r²SCAN+rVV10 run on hydroxylated wurtzite ZnO(10-10) with 3.0 terminal OH, 3.0 bridging OH and 3.0 H2O per nm², reaction O-H* + MgCp2 → O-Mg(C5H5)* + CpH (first ligand exchange), surface supercell of 1.34 nm² (remark: other bonds change too) finished: length of the new Mg-O bond in the product = 1.95 Å